Crystal, Space group, Case, Functional, Computed energy band gap [eV], experimental value
MgCd3Zn2S6, P31m, "(10-10) surface, 17.9 Å film", r²SCAN, 2.42, -
Pb2Ge8SeS3Te6, Cm, -, GGA-PBEsol, 0.36, -
(100) LaCuAlSi2 surface, I-4m2, d_slab = 4.1 Å, HSEsol, 0.00, -
RbO2F2, C2/m, -, HSEsol, 0.00, -
K5Li3O4, P-43m, -, TPSSh, 3.10, -
AlGaSe3, Cc, -, TASK, 3.17, -
Cs2K2Na4Te3Se, Pm, -, GGA-PBEsol, 1.83, -
(001) Ti4Pd surface, I4/mmm, d_slab = 8.5 Å, HSE, 0.00, -
Zr3VTe8, R-3m, "nanosheet, 2L", HISS, 0.00, -
YAuCuSi2, -, "slab cut parallel to the (100) plane, thickness ≈ 10 Å", r²SCAN, 0.00, -
(100) Cs2RuO2Cl4 surface, I4/mmm, d_slab = 10.9 Å, GGA-PBEsol, 0.96, -
Rb2VF2Cl4, C2/m, -, HSE, 3.13, -
SrLaPt2P2, P-3m1, -, HISS, 0.00, -
SrHN, Pnma, "(010) surface, 5.8 Å film", HSE12, 1.83, -
GeSi3, Pmmn, "(001) surface, 21.9 Å film, hydrogen-capped", r²SCAN, 0.98, -
cassiterite (tin(IV) oxide), -, "(101) face, d_slab = 8.0 Å", r²SCAN+SOC, 1.29, SnO2 (P42/mnm): band gap = 3.5 eV (n-type electrode)
Ta3MoW4B4, Amm2, -, r²SCAN+SOC, 0.00, -
Sn2PtSe6, C2/m, "nanosheet, 1L", HISS+SOC, 1.97, -
NiSb2, Pa-3, "(001) surface, 9.3 Å film", PBEsol+DMFT, 0.00, -
BaV2F12, P1, "nanosheet, 1L", HSE06+D3(BJ), 4.99, -
(010) Co4PdNi surface, Amm2, d_slab = 6.4 Å, r²SCAN, 0.00, -
(001) SnZnO2 surface, P-1, d_slab = 13.3 Å, HISS, 2.75, -
(001) RuIr surface, Pmma, d_slab = 14.1 Å, HISS, 0.00, -
BaCa2Al, P2_1/m, -, GGA-PBEsol, 0.00, -
(001) La2Sb surface, Pnma, d_slab = 10.5 Å, HSE12, 0.00, "bulk La2Sb (I4/mmm): band gap = 0 eV (a metal, no gap)"
Pd8SbSe2, C2/m, "(100) surface, 20.9 Å film", HSE, 0.00, -
Be8SeO7, P3m1, -, DD-RSH-CAM, 7.04, -
Zr2Ni2GaSb, I-42d, "(110) surface, 8.4 Å film", LDA, 0.00, -
(010) ZrTa5C6 surface, Cmmm, d_slab = 6.7 Å, r²SCAN, 0.00, -
(001) Ag3TeS3 surface, P2_1/m, d_slab = 8.1 Å, HSE, 0.00, -
MgRu2Al3, P4/mmm, -, GGA-PBEsol, 0.00, -
(110) HfTi4C5 surface, I4/mmm, d_slab = 4.4 Å, HSE, 0.00, -